Computed values

[MACE-MPA-0 (machine-learned potential)] LiCuAg6O4 (I222) (remark: doubtful: the cell and its end members may not have kept one structure): formation energy referenced to the Ibam phases of LiAg3O2 and CuAg3O2 = -4.624 meV per atom
[PBEsol+D3] Janus SnSSe, two-dimensional (2D) nanosheet, 1 layer (remark: doubtful): electron affinity χ = 5.06 eV
[MACE-MPA-0+D3(BJ) (machine-learned potential)] Sc2AlInN4 (Pmm2) (remark: doubtful: the cell and its end members may not have kept one structure): formation energy referenced to the Pmmn phases of ScInN2 and ScAlN2 = 42.90 meV per atom
[DFT (PBEsol)] orthorhombic PtSi (Pnma), Al substituting for Si, 25% Al: length of lattice vector a = 5.538 Å, b = 3.610 Å, c = 5.990 Å, doped-site bond distance d_avg, averaged over the 8 nearest neighbours = 2.618 Å, volumetric strain based on volume per atom = 0.515 %
[r2SCAN meta-GGA] B11 TiAg (P4/nmm), (110) surface, 6.1 Å film: calculated bandgap energy = 0.00 eV
[r²SCAN+D3(BJ)] CdSn5O6 (Pmm2), two-dimensional (2D) nanosheet, 2 layers: average nearest-neighbor distance ⟨d_NN⟩ = 2.160 Å, thickness between the outermost atoms = 7.072 Å, avg. interlayer spacing = 4.782 Å
[HSE06 hybrid DFT] Na2LaLuS4 (C2/m), (010) surface, 10.1 Å film: calculated smallest direct gap = 3.019 eV
[WC] AuCu5, (001)-oriented film, about 13 Å thick ({111} on the underlying cubic axes), with Mg for the outermost Cu: density of states within about 0.2 eV of the Fermi energy = 0.358 states/eV per atom
[PBEsol+D3(BJ)] α-Sn (Fd-3m), (110) surface, 11.7 Å film, hydrogen-capped: electron affinity χ = 4.26 eV
[r2SCAN meta-GGA] ordered Sn0.5Ge0.3Si0.2 (Cm), In substitutional on Sn (next to 4 Sn), 1 in 15: density of states within about 0.4 eV of the Fermi energy = 0.106 states/eV per atom
[HSE06@PBE] WMoS3Se (P3m1), neutral vacancy on the Se sublattice, 24-atom cell: calculated widest DOS gap near the Fermi level E_F = 0.814 eV, calculated E_LUMO − E_HOMO = 0.814 eV
[SevenNet-0 (machine-learned potential)] ordered NiGe0.5Si0.5 (P21/m), (010) surface, 5.1 Å film: surface formation energy = 1.28 J/m^2
[DFT (PBEsol)] ScGaAlN3 (I4mm), (110) surface, 6.5 Å film: average nearest-neighbor distance ⟨d_NN⟩ = 2.029 Å, geometric slab thickness excluding atomic radii = 4.444 Å, minimum nearest-neighbour distance = 1.959 Å
[PET-MAD-S 1.6+D3(BJ) (machine-learned potential)] In2AlGaP2As2 (Fmm2): volume per atom = 23.8 A^3/atom
[DFT (PBEsol)] La4Se3O4 (Amm2), Sb substitutional on Se (13-fold site), 1 in 9: length of lattice vector a = 8.389 Å, b = 4.109 Å, c = 13.17 Å, doped-site bond distance d_avg, averaged over the 13 nearest neighbours = 3.336 Å, volumetric strain based on volume per atom = 1.120 %
[DFT (PBEsol)] Ga3Al9O16N2 (P1), far pair: net magnetic moment of the simulation cell (spin only) = 2 μB, maximum site-projected spin moment = 0.566 μB, pairwise interaction energy ΔE_int (positive = repulsive) = 0.063 eV
[non-SCC DFTB+LJ (tight binding)] C (Fmmm), two-dimensional (2D) nanosheet, 1 layer (remark: doubtful: it includes the strain energy of another functional's geometry): cleaving energy = 0.53 J/m^2
[DFT (PBE)] SnC (R3m): length of lattice vector a = 3.595 Å, c = 44.07 Å
[PBE+D3] Mg6O5S (P2/m), neutral vacancy on the O sublattice (site 2 of 3), 24-atom cell, from the pure elements (remark: doubtful: it includes the strain energy of another functional's geometry): formation energy = 6.83 eV
[PBE+D3(BJ)] Sn2H, two-dimensional (2D) nanosheet: electron affinity χ = 4.29 eV
[DFT (PBEsol)] HfTiO4 (Cmmm): calculated bandgap energy = 2.18 eV; vs experiment: HfTiO4 (orthorhombic, Pbcn): optical gap 3.42 eV (film, annealed, indirect allowed transition, XPS Hf:Ti 0.38:0.62, optical absorption)
[DFT (PBEsol)] Ru2Fe4CoNi5 (I4mm): ρ_calc = 9.602 g/cm^3, average nearest-neighbor distance ⟨d_NN⟩ = 2.490 Å, length of lattice vector a = 3.551 Å, c = 21.34 Å, avg. distance from Ni to its 12 NNs = 2.512 Å, avg. distance from Co to its 12 NNs = 2.515 Å
[HSE06 hybrid DFT] ordered AlTe0.5Se0.5 (R3m): calculated bandgap energy = 1.52 eV
[PW91] H4PF (P63mc): calculated widest DOS gap near the Fermi level E_F = 5.094 eV, calculated E_LUMO − E_HOMO = 5.094 eV
[DFT (PBEsol)] ordered Mg0.5Cd0.5Te (R3m): volume per atom = 33.8 A^3/atom
[r2SCAN meta-GGA] L12 AgAu3 (remark: doubtful: it includes the strain energy of another functional's geometry): heat of formation = -0.06 eV atom⁻¹
[PBE0@PBE] Hf3S4Se2 (C2/m), two-dimensional (2D) nanosheet, 2 layers: IP = 6.66 eV
[rev-vdW-DF2] GeBiSbTe4 (R3m), two-dimensional (2D) nanosheet, 2 layers (remark: doubtful): electron affinity χ = 4.43 eV
[rev-vdW-DF2] Mo4SSe4Te3 (P3m1), Ta substitutional on Mo (site 1 of 4), 1 in 12 (remark: doubtful): c = 26.50 Å
[DFT (PBEsol)] KLaTi2O6 (P4/mmm): length of lattice vector a = 3.889 Å, c = 7.812 Å
[DFT (PBE)] ordered Hf0.8Ti0.2C (C2/m), (100) surface, 18.6 Å film: work function φ = 3.75 eV
[DFT (PBEsol)] LaB4C2 (Amm2), S substitutional on C, 1 in 8: density of states within about 0.4 eV of the Fermi energy = 0.140 states/eV per atom